Crystal & Space group & Case & Functional & Remark & Mean density of states in a window of roughly ±0.2 eV centred on EF [states/eV per atom] \\
\hline
Ir2Ti & Cmmm & - & LDA & - & 0.610 \\
(110)-oriented Cu2RhMg3 surface & P4/mmm & 6.6 Å film & rev-vdW-DF2 & doubtful & 0.378 \\